Simulation summary

With DFT (r2SCAN), we obtain for a neutral Hf-site vacancy (VHf) (6-fold site) in Hf5 Sc1 Si4 (space group P4/m, No. 83) (40-atom cell) an average displacement of first-nearest-neighbor atoms away from the defect site of -0.002 Å and a greatest distance moved by any host atom of 0.056 Å. With DFT-PBEsol, we obtain for a neutral Au-site vacancy (VAu) (site 4 of 4) in Au4 Cu1 In1 Sn6 (space group R3, No. 146) (24-atom cell, from the pure elements) a defect formation enthalpy ΔHf of 0.76 eV. With DFT-PBEsol, we obtain for C4 Nb1 Zr3 (space group Cmmm, No. 65) an electronic DOS in a window of about ±0.4 eV centered on the Fermi energy of 0.256 states/eV per atom. Calculations on Pt4 Rh4 V1 (110) (space group I4/mmm, No. 139) (11.5 Å film) with PET-OMat-S (machine-learned potential) yield a surface energy of 2.02 J/m2. Calculations on Cl substituting for O (site 3 of 5) in SrBiVO5 (space group P-1) (1 in 20) with DFT-PBEsol yield a total magnetization of the cell of 1 μ_B and a maximum local spin moment of 0.149 μ_B. With r²SCAN+SOC, we obtain for C1 N2 Nb6 (10-10) (space group P-31m, No. 162) (4.6 Å film) (remark: doubtful: it includes the strain energy of another functional's geometry) a surface energy of 2.66 J/m2. Calculations on Au4 Ga1 Sc2 Zn1 (11-20) (space group R-3m, No. 166) (9.2 Å film) with hybrid DFT (HSE06) yield a calculated energy band gap of 0.00 eV. Calculations on Mo9 W1 (110) (space group P4/mmm, No. 123) (6.6 Å film) with r²SCAN+SOC yield an E_vac − EF of 4.77 eV. With DFT-PBEsol, we obtain for a neutral Nb-on-Al antisite (NbAl) (next to 8 Al, 1 Nb, 1 Ti and 2 W) in Al12 Nb2 Ti1 W1 (space group Cmm2, No. 35) (48-atom cell, from the pure elements) a defect formation enthalpy ΔHf of 0.98 eV. With hybrid DFT (HSE06), we obtain for the (100) surface of Al5NP3As (space group Imm2) (3.8 Å film) an electron affinity χ of 3.77 eV. Calculations on Bi1 Ga1 Sr4 (space group C2/c, No. 15) with DFT (r2SCAN) yield a ΔHf of -0.60 eV/atom. With DFT-PBEsol, we obtain for Cd2MgZn3S6 (space group Pm) a me* of 0.17 m_0. Calculations on a neutral Zn-on-Si antisite in Y3PdZn3Si2 (space group P31m) (27-atom cell, from the pure elements) with DFT (r2SCAN) yield a defect formation enthalpy ΔHf of 1.05 eV. Calculations on the (100) surface of HfZr2N (space group Cmc21) (6.4 Å film) with DFT-PBEsol yield a surface energy of 2.26 J/m2. With r²SCAN+D3(BJ), we obtain for Sb substituting for S (site 3 of 3) in ZrPtS3Se (space group P3m1) (1 in 12) an a of 3.655 Å, a cell parameter along the c axis of 11.04 Å, an avg. dopant–NN distance (3 neighbors) of 2.936 Å and a relative change in volume per atom of -0.668 %. With DFT-PBEsol, we obtain for a neutral W-site vacancy (v_W) (6-fold site) in V8 W5 (space group R-3m, No. 166) (52-atom cell, V-rich) a defect formation enthalpy ΔHf of 2.16 eV. Calculations on a neutral Ga-on-As antisite in chalcopyrite GaAlAs2 (space group I-42d) (40-atom cell, from the pure elements) with r²SCAN+D4 (remark: doubtful: it includes the strain energy of another functional's geometry) yield a defect formation enthalpy ΔHf of 3.02 eV. Calculations on Nb substituting for Hf (NbHf) in Hf2 N1 Ta1 Ti1 (space group P4/mmm, No. 123) (1 in 12) with HSEsol yield an electronic DOS in a window of about ±0.4 eV centered on the Fermi energy of 0.473 states/eV per atom. With DFT (r2SCAN), we obtain for a neutral Si-site vacancy (VSi) in O1 Si3 Ti5 (space group P63/mcm, No. 193) (36-atom cell, from the pure elements) a defect formation enthalpy ΔHf of 3.42 eV. With DFT (r2SCAN), we obtain for Pb substituting for Ru (PbRu) (site 2 of 3) in Bi1 O6 Ru3 (space group R3, No. 146) (1 in 9) a substitution energy E_sub of 0.20 eV. With WC, we obtain for Hf substituting for Ti (HfTi) (next to 7 Al and 7 Ti) in Al2 Ti3 (space group R-3m, No. 166) (1 in 21) an electronic DOS in a window of about ±0.4 eV centered on the Fermi energy of 0.926 states/eV per atom, a spin polarisation in the vicinity of the Fermi level of -0.90 %, a total magnetization of the cell of 7.365 μ_B and a maximum local spin moment of 0.529 μ_B. With hybrid DFT (HSE06), we obtain for Ge substituting for O (site 1 of 4) in CaAl4O7 (space group C2/c) (1 in 28) an a of 13.18 Å, a lattice parameter b of 9.030 Å, a cell parameter along the c axis of 5.355 Å, an avg. dopant–NN distance (2 neighbors) of 2.315 Å and a relative change in volume per atom of 3.807 %. With hybrid DFT (HSE06), we obtain for a neutral Hf-site vacancy (VHf) (site 1 of 2) in Hf2 Ir1 O8 W1 (space group Cmm2, No. 35) (24-atom cell) (remark: doubtful: the run may have ended in a false, metastable or unconverged electronic or spin state) an electronic DOS in a window of about ±0.4 eV centered on the Fermi energy of 0.272 states/eV per atom. With hybrid DFT (HSE06), we obtain for Co2 Cu1 Pt2 (space group Imm2, No. 44) an electronic DOS in a window of about ±0.2 eV centered on the Fermi energy of 0.329 states/eV per atom, a spin polarisation in the vicinity of the Fermi level of -21.73 % and a maximum local spin moment of 2.286 μ_B.